DFT results

formula, symmetry, case, observed, method, result
HfO4Si, "F-43m, no. 216", "(110)-oriented surface, thickness t = 11.7 Å", -, PBEsol, electron affinity 4.56 eV
indium antimonide InSb, -, -, "a = 6.46 Å (zincblende, single crystal, 300 K), density 5.775 g/cm³ (298 K)", LDA, lattice constant a 6.462 Å; density 5.824 g/cm³; mean distance to the nearest neighbour 2.798 Å; mean distance from In to its 4 nearest neighbours 2.798 Å
cubic BaO3Sn, -, "neutral Sn vacancy (V(Sn)), 40 atoms per supercell, pure elements as reference", -, PBE, formation energy 9.69 eV
AlIn2P2Sb, "Imm2, no. 44", "(100)-oriented surface, thickness t = 10.5 Å", -, PBE, surface energy 0.49 J/m²
Co2FeAl, Fm-3m, "(110) surface, 6.0 Å film", -, PBEsol, surface energy 2.61 J/m²
Ge2Sb2Te5, "Cm, no. 8", -, "Ge2Sb2Te5 (layered tetradymite-like, P-3m1): formation enthalpy -96.16 kJ/mol, or -0.1107 eV/atom (298 K, silver-saturated, extrapolated from 455-505 K, EMF of galvanic cells)", PET-OMat-S (machine-learned potential), formation energy -0.08 eV per atom
manganese chromium oxide MnCr2O4, "I41md, no. 109", "Pd substituting for Cr (Pd(Cr)), 1 out of 8", -, LDA, substitution energy 3.86 eV
ordered Hf0.5Ti0.5, "C2, no. 5", "(100)-oriented surface, thickness t = 14.4 Å", -, LDA, work function 3.32 eV
platinum germanide Pt3Ge2, "Cmcm, no. 63", "(100)-oriented surface, thickness t = 5.3 Å", -, optB88-vdW, density of states within about 0.2 eV of the Fermi level 0.520 states/eV per atom
barium strontium copper oxide BaSrCuO3, "Imm2, no. 44", -, -, SevenNet-0 (machine-learned potential), volume 16.3 Å³ per atom
BiClO2Sr, "Cmcm, no. 63", "(100)-oriented surface, thickness t = 8.5 Å", -, r2SCAN, mean distance to the nearest neighbour 2.390 Å; distance between the film's outermost nuclei 8.530 Å; shortest distance between two atoms 2.062 Å
RhCo intermetallic, "Pmmn, no. 59", -, -, SevenNet-0 (machine-learned potential), formation energy 0.07 eV per atom